| formula | symmetry | system | method | result |
|---|---|---|---|---|
| potassium tetrachromate | C2, No. 5 | gap: HSE06, wavelength: 589, thickness: 500 | an independent-particle absorption spectrum (r²SCAN, shifted to HSE06's gap) | V_d 14.5 |
| AuBrCs₂O₂ | Cmcm, No. 63 | - | r²SCAN+rVV10 | density ρ 6.21 g/cm^3; formation energy ΔE_cp relative to the most competing phases 10 meV per atom; cohesive energy per atom 3.37 eV per atom |